Simulation summary

Crystal; Symmetry; System; Theory; Remark; Result
Co2AlSi; Fm-3m, no. 225; -; PBEsol; -; atomic volume 10.8 Å³ per atom
CoPdNi2; R3m; -1.2% biaxial strain in the (0001) plane; HSE06; -; computed band gap Eg 0.00 eV
HfCuSiP; P4/nmm, no. 129; -; PBEsol; -; "elastic constant C33 231.4 GPa; elastic constant C44 100.3 GPa; isotropic Poisson ratio (VRH) 0.238; speed of sound (longitudinal, polycrystalline) 5.806 km/s; transverse sound velocity vt of the polycrystalline aggregate 3.406 km/s; Debye temperature from elastic constants 460.5 K"
Mg6In2N; P4/mmm, no. 123; -; HSE06; -; K0 55 GPa
ScInAlN3; P-3m1; -; LDA; -; directional harmonic mean hole mass ⟨1/mh*⟩⁻¹ 0.625 m_e
ZnTiN2 (zinc titanium nitride); I-42d, no. 122; -; PET-MAD-S 1.6 (machine-learned potential); -; lowest q = 0 optical phonon frequency ν_opt (minus sign if imaginary) 166.3 1/cm
AgCu3; Cmmm, no. 65; -; PET-OMat-S (machine-learned potential); -; ΔHf 0.10 eV atom⁻¹
ZrNbAlC; P-6m2, no. 187; -; HISS; doubtful: it includes the strain energy of another functional's geometry; total energy with respect to the P63mc structure 7.66 meV/atom